[PBEsol] Gd-substituted polar orthorhombic ZrO2 with Gd on 6.25% of cation sites and 1.56% of the O sites vacant to compensate it, clamped to the polar phase's (001) plane at -1% biaxial strain, in its own lowest orientation, one quasi-random Zr30Gd2O63 cell (remark: not checked against measurements): shortest edge of the pseudocubic cell = 5.026 Å, middle edge of the pseudocubic cell = 5.147 Å, longest edge of the pseudocubic cell = 5.210 Å
[optB88-vdW//r2SCAN+rVV10] bare molybdenum(110), reaction MoO2Cl2 → MoO2Cl* + Cl* at a full inhibitor layer of butyl(dimethylamino)dimethylsilane (bound by SiMe2(nBu)(NMe2) → SiC8H20N* + ½ H2; 2.0 per nm²), 1.54 nm² cell (remark: not checked against measurements; the inhibitors move aside, over an unknown barrier): reaction energy (from the separated reactants to the adsorbed products) = -3.88 eV
[optB88-vdW//r2SCAN+rVV10] model native oxide of Mo: a-MoO3, 4.1 OH nm⁻², reaction Hf(NMe2)4 → Hf(NMe2)3* + NMe2* (Hf(NMe2)4 = tetrakis(dimethylamido)hafnium) at a full inhibitor layer of acetic acid (bound by AcOH + OH* → C2H3O2* + H2O; 4.1 per nm²), 1.46 nm² cell (remark: not checked against measurements; a lower path may exist; from a constrained structure, not a true saddle; includes a rearrangement of the surface; one patch of a glass that a learned potential made; other bonds change too; the reference layer relaxed to a lower form): activation barrier (from the adsorbed state) = 0.31 eV
[HSE06 on r2SCAN+rVV10 geometries] nonpolar Pbcn Hf0.5Zr0.5O2 with cation-site fractions of 12.5% Mo and 6.25% compensating vacancies, stress-free, one quasi-random Zr14Hf12Mo4O64 cell (remark: not checked against measurements): calculated band gap (counting any defect levels) = 3.26 eV
[r2SCAN] zinc-blende SiGe, manganese in an interstitial position, an ordered alloy, net spin 4 μB at charge +1 and 3 μB at charge 0 (remark: the spin is unsure; such energies were too low in their lab check): vertical emission energy if radiative (electron capture at charge +1) = 0.19 eV, vertical photoionization energy (electron release from charge 0) = 0.36 eV, vertical emission energy if radiative (hole capture at charge 0) = 0.41 eV, vertical photoionization energy (hole release from charge +1) = 0.58 eV
[r2SCAN] one additional F atom incorporated in an amorphous TiN matrix, mean over cells (remark: not checked against measurements; a cell of the glass isn't fully settled; a learned potential made the glass): zero-point correction to the activation energy of permeation (from F2 gas) = 0.03 eV
[PBEsol] LaIr5 (space group P6/mmm), r2SCAN structure: product ρλ of resistivity and mean free path (constant mean free path, along a) = 9.40 ×10⁻¹⁶ Ω m², product ρλ of resistivity and mean free path (constant mean free path, along c) = 5.63 ×10⁻¹⁶ Ω m², product ρλ of resistivity and mean free path (constant mean free path, from the conductivity's mean over directions) = 7.69 ×10⁻¹⁶ Ω m²
[harmonic transition-state theory on optB88-vdW//rev-vdW-DF2] reaction H2* → 2 H* on Al-terminated γ-TiAl(110) (remark: the same calculation in rev-vdW-DF2 missed its lab check on barriers; a lower path, on which other bonds change too, may exist): log10 of the forward rate constant in s⁻¹ (200 °C) = 0.8, log10 of the forward rate constant in s⁻¹ (300 °C) = 2.4, log10 of the forward rate constant in s⁻¹ (400 °C) = 3.4, log10 of the backward rate constant in s⁻¹ (300 °C, per site at unit coverages) = -3.4, log10 of the reaction probability per collision from the gas (300 °C) = -9.2
[HSE06 on r2SCAN geometries] amorphous oxide with a metal composition of In:Ga:Zn = 4:2:3, In atom (with a share of the trapped electrons; neighbours O at 2.14, 2.15 and 2.24 Å; nearest metal Zn at 2.52 Å; 1.83 Å from the defect) at an O vacancy holding one H (charge -1; as H on metal; the missing O was bonded to 1 In, 1 Ga and 1 Zn; nearest metals Zn at 1.8 Å, In at 1.8 Å, In at 2.8 Å, In at 2.9 Å and Ga at 3.1 Å) (remark: such values missed their lab check, which had only other elements; a learned potential made the glass; metals trap two of the electrons, and in HSE06 such forms are almost never as stable as charge +1): quadrupole coupling C_Q of ¹¹⁵In = -478 MHz, field-gradient asymmetry η = 0.33
[scalar-relativistic ωB97M-V] hydrogen–osmium neutral-atom pair in isolation, lowest electronic state found, relative to the separate atoms (remark: not checked against measurements): interaction energy (0.07 Å apart) = 8261.3 eV, interaction energy (0.1 Å apart) = 4704.1 eV, interaction energy (0.125 Å apart) = 3219.5 eV, interaction energy (0.15 Å apart) = 2304.0 eV, interaction energy (0.2 Å apart) = 1279.8 eV, interaction energy (0.25 Å apart) = 777.5 eV
[ωB97M(2)//PBE0-D3(BJ)] the gas-phase reaction IrCp(CO)2 + NH3 → Ir(NH2)(CO)2 + CpH (remark: not checked against measurements): reaction enthalpy at 298 K = 177.9 kJ/mol
[r2SCAN on HSE06 geometries] 4H-SiC (space group P6_3mc), complex of a carbon vacancy and a carbon vacancy, 4H polytype, charge -1, spin 1/2, on the quasi-cubic site of C and the quasi-cubic site of C, about C1 symmetry, nucleus: Si with 3 C at 1.88 to 1.89 Å, with the most spin: net spin on the atom (in its Voronoi cell) = 0.375 electrons
[r2SCAN] low-density amorphous structure of InGaZnO4 at 5.53 grams per cubic centimetre, O atom (bonded to 2 In and 1 Ga; 2.61 Å from the defect) at interstitial H (charge -1; as H on metal; nearest metals Zn at 1.8 Å, In at 1.9 Å, Zn at 2.5 Å, Ga at 2.8 Å and In at 3.1 Å) (remark: such values missed their lab check; a learned potential made the glass; usually not the lowest form at this charge): quadrupole coupling C_Q of ¹⁷O = 3.49 MHz, field-gradient asymmetry η = 0.84
[r2SCAN] an extra Al atom in amorphous Ga2O3, charge +1, mean over cells (remark: not checked against measurements; a learned potential made the glass; charge or spin leaves the guest in some cells; a lower path may be missing): barrier to migrate 10 Å from its lowest site = 3.50 eV
[r2SCAN+rVV10] ReO3Me adsorbed on α-cristobalite SiO2(101) with 4.9 single silanols per nm², coverage 0.61 per nm², intact (remark: this method missed its lab check): adsorption energy (negative if bound) = -0.70 eV
[r2SCAN] amorphous In-Ga-Zn oxide (In:Ga:Zn = 3:1:2), In atom (with a share of the trapped electrons; neighbours O at 2.14, 2.18 and 2.28 Å; nearest metal Zn at 2.88 Å; 1.65 Å from the defect) at an O vacancy (charge 0; the missing O was bonded to 1 In and 3 Zn; nearest metals In at 1.7 Å, Zn at 2.0 Å, Zn at 2.3 Å, Zn at 2.5 Å and Zn at 3.4 Å) (remark: such values missed their lab check, which had only other elements; a learned potential made the glass; it may ionize in a larger cell): quadrupole coupling C_Q of ¹¹⁵In = 302 MHz, field-gradient asymmetry η = 0.57